| formula | space group | functional | remark | ΔHf [eV/atom] |
|---|---|---|---|---|
| InGaAl4N2P4 | Cm | TPSS | doubtful: it includes the strain energy of another functional's geometry | -0.57 |